Calculated properties

We ran HSE06 on r2SCAN geometries on a Ga atom (bonded to 5 O; 3.56 Å from the defect) at an O vacancy holding one H (charge -1; as H on metal; the missing O was bonded to 3 Ga; nearest metals Ga at 1.6 Å, Ga at 1.9 Å, Ga at 2.1 Å, Ga at 3.2 Å and Ga at 3.4 Å) in Ga2O3 with an amorphous structure (remark: such values missed their lab check; a learned potential made the glass; metals trap two of the electrons) and found that its quadrupole coupling C_Q of ⁷¹Ga is 9.6 MHz.
We ran DFT-r2SCAN on a Ga atom (bonded to 4 O; 3.68 Å from the defect) at an O vacancy holding two H (charge 0; as two H on metals; the missing O was bonded to 3 Ga; nearest metals Ga at 1.9 Å, Ga at 2.1 Å, Ga at 2.6 Å, Ga at 3.0 Å and Ga at 3.4 Å) in amorphous GaZnO_x (Ga/Zn = 5/1) (remark: such values missed their lab check; a learned potential made the glass) and found that its quadrupole coupling C_Q of ⁷¹Ga is -18.1 MHz and its field-gradient asymmetry η is 0.35.
We ran DFT-r2SCAN on a Ga atom (bonded to 4 O; 3.67 Å from the defect) at interstitial H (charge -1; as H on metal; nearest metals Ga at 1.5 Å, Ga at 2.8 Å, Ga at 3.0 Å, Ga at 3.3 Å and In at 3.4 Å) in amorphous InGaO_x (In/Ga = 1/2) (remark: such values missed their lab check; a learned potential made the glass; usually not the lowest form at this charge) and found that its quadrupole coupling C_Q of ⁷¹Ga is 7.8 MHz and its field-gradient asymmetry η is 0.82.